Rb₂PtCl₆ in Fm3̄m, No. 225, same cell size and shape as K₂PtCl₆; DFT (PBEsol) (remark: without LO-TO splitting); maximum zone-center phonon frequency (no LO-TO splitting) 344 cm⁻¹
orthorhombic manganese tin oxide MnSnO$_{4}$ in Cmmm; mBJ; net spin moment 0.50 μB per atom
zinc blende BP in F$\bar{4}$3m, under biaxial strain of +3% in the (001) plane, other dimensions fixed; DFT-LDA; elastic strain energy 26.30 meV atom⁻¹; average in-plane stress (tensile positive) 11.69 GPa
tungsten molybdenum sulfide WMo$_{3}$S$_{8}$, freestanding sheet, uniaxial strain of +1.5% parallel to the shortest primitive vector; DFT (PBE); IP 5.81 eV